Computed values

formula; space group; case; functional; remark; result
cubic sodium mercury tantalum bromide (NaHg2TaBr6); Fm-3m, No. 225; -; r2SCAN+rVV10; -; calculated bandgap energy 1.0 eV
orthorhombic CaBi3O4Te2; Amm2, No. 38; -; r²SCAN; -; V/N 21 Å^3/atom
tetragonal cobalt nickel boride (Co2Ni4B3); I4/mcm, No. 140; nonmagnetic calculation; r²SCAN; -; bulk modulus B 286 GPa
rhombohedral manganese indium chromium oxide (MnIn4Cr3O14); R-3, No. 148; -; r2SCAN+U; -; total magnetic moment per atom 0.4 μ_B/atom
tetragonal cesium potassium copper oxide (CsK2CuO2); I4/mmm, No. 139; -; r²SCAN; -; heat of formation -1.2 eV per atom
tetragonal sodium tungsten oxide (Na2W2O7); I-4m2, No. 119; -; r2SCAN+U; -; calculated bandgap energy 1.1 eV
orthorhombic cesium gold oxide (CsAuO2); Cmcm, No. 63; -; DD-r2SCANH with spin-orbit coupling; -; calculated bandgap energy 4.8 eV
trigonal palladium zirconium sulfide (PdZr2S4); P-3m1, No. 164; -; r2SCAN+rVV10; -; "mass per unit volume 4.77 g/cm^3; formation energy with respect to competing phases 25 meV per atom; cohesive energy per atom 5.62 eV per atom; DOS(EF) 0.01 per eV per atom"
tetragonal sodium lithium magnesium hydride (NaLi2Mg2H7); I4/mmm, No. 139; -; r²SCAN; -; "modulus of rigidity (G) 31 GPa; Young's modulus E 74 GPa"
orthorhombic silver strontium tin sulfide (Ag2SrSnS4); I222, No. 23; -; HSE06; -; heat of formation -0.8 eV per atom
trigonal KIrTe2S6; P-3, No. 147; -; r²SCAN; -; V/N 30 Å^3/atom
hexagonal GdAuAl intermetallic; P-62m, No. 189; -; r²SCAN; -; heat of formation -0.8 eV per atom
orthorhombic CsAgCl2; -; -; HSE06; -; calculated minimum direct band gap 4.24 eV
orthorhombic HoScO2Cl2; Pmma, No. 51; -; HSE06; 4f levels left out; calculated minimum direct band gap 5.86 eV
BiOsS; P21/c; -; r2SCAN+rVV10; -; heat of formation -0.1 eV per atom
monoclinic sodium nickel manganese oxide (Na4Ni2Mn3O10); C2, No. 5; -; PBE; -; total magnetic moment per atom 0.3 μ_B/atom
cubic FeCo2Ni intermetallic; Fm-3m, No. 225; -; r²SCAN; -; "maximum local magnetic moment 2.94 Bohr magnetons; μ_0M_s 1.87 T; unsigned degree of spin polarisation at EF 59 %; ferromagnetic stabilization energy relative to the lowest competing magnetic order 198 meV per magnetic atom"
GdNiIn; P-62m; -; r²SCAN; -; heat of formation -0.5 eV per atom
rhombohedral Ba4Cu3TeO12; R-3m, No. 166; -; r²SCAN; -; calculated bandgap energy 0.8 eV
RbLuW2O8; C2/c; -; an optimally tuned hybrid with spin-orbit coupling; -; calculated bandgap energy 5.7 eV
triclinic calcium aluminum oxide (CaAl2O4); P-1, No. 2; -; r²SCAN; -; "modulus of rigidity (G) 81 GPa; Young's modulus E 207 GPa"
monoclinic Hf2GeO6; C2/c, No. 15; -; r²SCAN; -; V/N 11 Å^3/atom
LaEuHf3N5; R3m; -; r²SCAN; -; "modulus of rigidity (G) 140 GPa; Young's modulus E 340 GPa"
orthorhombic potassium copper platinum oxide (K2CuPtO4); Cmmm, No. 65; -; r²SCAN; -; total magnetic moment per atom 0.0 μ_B/atom